Calculations on an O atom (neighbours Ga at 1.83 Å (which has 3 O), In at 2.03 Å (5 O), Zn at 2.10 Å (4 O); 3.14 Å from the defect) at an O vacancy (charge 0; the missing O was bonded to 1 In, 1 Ga and 1 Zn; nearest metals In at 1.6 Å, Ga at 1.7 Å, Zn at 1.8 Å, In at 3.7 Å and Zn at 4.0 Å) in reduced-density amorphous InGaZnO$_{4}$ (ρ = 4.75 g cm⁻³) with r²SCAN (remark: not checked against measurements; a learned potential made the glass; with the core hole its sign may differ) yield an initial-state contribution to the O 1s binding energy shift from the average over O atoms in the defect-free film of -0.29 eV and an initial-state chemical shift of the O 1s XPS binding energy from the same atom's defect-free value of 0.24 eV.